amorphous InGaZnO4 of low density (5.24 g/cm³), O atom (bonded to 1 In, 1 Ga and 2 Zn; 2.96 Å from the defect) at interstitial H (charge -1; as a hydroxyl; nearest metals Zn at 2.5 Å, In at 2.7 Å, Zn at 2.7 Å, Ga at 3.0 Å and Zn at 3.2 Å)
functional: HSE06 on r2SCAN geometries
remark: such values missed their lab check; a learned potential made the glass; metals trap two of the electrons, and in HSE06 such forms are almost never as stable as charge +1; includes a lasting rearrangement of the glass
¹⁷O C_Q: -2.99 MHz

gaseous RuF(CO), name: carbonylfluororuthenium
functional: ωB97X-D3(BJ)
zero-point energy: 0.253 eV
harmonic frequency of the softest vibrational mode: 45 cm-1
highest harmonic frequency ω_max: 2126 cm-1